Simulation summary

HISS gives Se on O's site in monoclinic HfO2 in P21/c (on the O site with 4 Hf neighbours at a mean 2.20 Å, net spin 0 μB at charge +4 and 1 μB at charge +3, in a metastable form at charge +3) (remark: it has rearranged away from the named sites; one charge is never the lowest (negative U); an unsure charge correction; such barriers missed their lab check, and real ones can be far lower) a Marcus capture barrier (electron capture at charge +4) of 0.13 eV.
DFT (r2SCAN) predicts that Co at an interstitial site in c-Si (net spin 2 μB at charge +1 and 1 μB at charge 0) (remark: the spin is unsure; such barriers missed their lab check, and real ones can be far lower) has a Marcus capture barrier (electron capture at charge +1) of 0.23 eV, a classical capture barrier from the configuration-coordinate curves (hole capture at charge 0) of 1.91 eV and a Marcus capture barrier (hole capture at charge 0) of 1.73 eV.
DFT (r2SCAN) predicts that a gallium–nitrogen divacancy in wurtzite GaN (net spin 0 μB at charge 0 and 1 μB at charge -1) (remark: a lower electronic state was found; the carrier changes its orbital on the way; such barriers missed their lab check, and real ones can be far lower) has a Marcus capture barrier (electron capture at charge 0) of 0.04 eV, a classical capture barrier from the configuration-coordinate curves (hole capture at charge -1) of 0.02 eV and a Marcus capture barrier (hole capture at charge -1) of 0.02 eV.
DD-r²SCAN predicts that a Te atom occupying an O lattice site in α-quartz SiO₂ (net spin 1 μB at charge +3 and 2 μB at charge +2) (remark: it has rearranged away from the named sites; an unsure charge correction; the carrier changes its orbital on the way; one vibration describes it poorly; such barriers missed their lab check, and real ones can be far lower) has a Marcus capture barrier (hole capture at charge +2) of 0.02 eV.